First-principles data

Crystal & Space group & System & Theory & Remark & Residual resistivity [μΩ cm] & Residual resistivity per defect concentration [μΩ cm per % of sites] \\
\hline
Ta & Im-3m & F atoms dispersed at random in the lattice interstices, 3.0 defects per 100 lattice sites, static lattice, directionally averaged & LDA + Kubo-Greenwood on PBEsol geometries & not checked against measurements & 17.0 & 5.7 \\
Ru & P6_3/mmc & germanium atoms randomly occupying ruthenium lattice sites, 6.2 defects per 100 lattice sites, static lattice, directionally averaged & LDA + Kubo-Greenwood on PBEsol geometries & - & 49.8 & 8.0 \\
W & Im-3m & titanium atoms randomly occupying tungsten lattice sites, 3.0 defects per 100 lattice sites, static lattice, directionally averaged & r2SCAN + Kubo-Greenwood on PBEsol geometries & the extrapolation to zero broadening is over 20% unsure; spin-orbit coupling, which is left out, would probably raise it & 3.2 & 1.1 \\
CuAl2 & I4/mcm & silver atoms randomly occupying aluminum lattice sites, concentration 4% on the aluminum sublattice, 2.9 per 100 sites overall, frozen ions, orientationally averaged & r2SCAN + Kubo-Greenwood on PBEsol geometries & - & 9.5 & 3.3 \\